Computed values

tetragonal intermetallic CaZr<sub>2</sub>Pt<sub>3</sub> [#123] by hybrid DFT (HSE06) (remark: doubtful: it includes the strain energy of another functional's geometry) => ΔH<sub>f</sub> -1.08 eV atom⁻¹
ordered In<sub>2</sub>S<sub>0.5</sub>Se<sub>0.5</sub>Te<sub>2</sub> [Pm] by rev-vdW-DF2 (remark: doubtful: it includes the strain energy of another functional's geometry) => ΔH<sub>f</sub> -0.31 eV atom⁻¹
MgPbSn2Te4 [P2/m] by DFT (PBEsol) => ΔH<sub>f</sub> -0.42 eV atom⁻¹
tetragonal In<sub>2</sub>OTe<sub>2</sub> [#109] by BEEF-vdW (remark: doubtful: it includes the strain energy of another functional's geometry) => ΔH<sub>f</sub> -0.48 eV atom⁻¹